First-principles data

PBEsol run on zinc-blende AlAs, migration of the P interstitial, path: the lowest for long-range travel, charge -1 (remark: not checked against measurements) finished: lowest principal value of the elastic dipole difference, saddle point minus orientation-averaged ground state (positive = expansive) = -6.5 eV, middle principal value of the elastic dipole difference between the transition state and the orientational average of the ground state, positive for expansion = -4.2 eV, largest principal value of the saddle-point elastic dipole tensor relative to the orientationally averaged ground-state dipole tensor (positive for lattice expansion) = 9.4 eV
PBEsol run on 2H-AlN, diffusion of N-site C via N vacancies, path: the lowest for long-range travel within one plane, charge +2 (remark: a rival form or path lies close; not checked against measurements) finished: lowest principal value of the elastic dipole difference, saddle point minus orientation-averaged ground state (positive = expansive) = -7.8 eV, middle principal value of the elastic dipole difference between the transition state and the orientational average of the ground state, positive for expansion = 0.1 eV, largest principal value of the saddle-point elastic dipole tensor relative to the orientationally averaged ground-state dipole tensor (positive for lattice expansion) = 13.3 eV